Simulation summary

formula	space group	system	functional	remark	result
CoNiSi4	C2/m	-	PBE	-	DOS near EF (about ±0.4 eV) 0.196 states/eV per atom
Hf6C5	C2/m	phosphorus dopant on a carbon site (PC) (site 3 of 3), substitution level 1/15	optB88-vdW	-	DOS near EF (about ±0.4 eV) 0.253 states/eV per atom
InAlP2	Cm	-	PBE	-	G_VRH 38.40 GPa; VRH-averaged elastic modulus E 97.53 GPa; Poisson's ratio (Hill) 0.270; empirical-model Hv 5.798 GPa; polycrystalline longitudinal sound velocity 5.809 km/s; transverse acoustic velocity vT in polycrystalline form 3.261 km/s
SnSiO4	P-421m	(1 0 0) face, t_film = 4.5 Å	PBEsol	-	ionisation energy 7.98 eV
chalcopyrite CdSnAs2	I-42d	neutral As-on-Sn antisite, 32-atom cell, from the pure elements	rSCAN	doubtful: it includes the strain energy of another functional's geometry	ΔEf 1.26 eV
TiTaC	P3m1	(11-20) face, t_film = 7.6 Å	PBEsol	-	DOS near EF (about ±0.2 eV) 0.759 states/eV per atom
Si2GeN4	P21/m	sulfur dopant on a nitrogen site (SN) (site 4 of 4), substitution level 1/16	PBE	doubtful	substitution energy E_sub 4.49 eV
HfTa2Nb2C5	Cm	neutral C vacancy (next to 3 Nb and 3 Ta), 30-atom cell	r²SCAN	-	mean outward displacement of first-shell atoms from the defect site 0.115 angstrom; max. displacement of host atoms 0.129 angstrom
TaMoN2	P-3m1	neutral missing molybdenum atom (VMo), periodic cell with 36 atoms	PBEsol	-	mean outward displacement of first-shell atoms from the defect site 0.059 angstrom; max. displacement of host atoms 0.154 angstrom
2H-SiC	P63mc	(10-10) surface, 10.7 Å film, hydrogen-capped	r²SCAN	doubtful: it includes the strain energy of another functional's geometry	surface energy referenced to the bulk and molecular H2 -0.001 J m-2
LuScAlN3	Imm2	(0 1 0) face, t_film = 9.0 Å	LDA	-	ionisation energy 3.80 eV
Hf3TiO8	I-42m	-	PET-MAD-S 1.6+D3(BJ) (machine-learned potential)	-	atomic volume 10.8 Å3/atom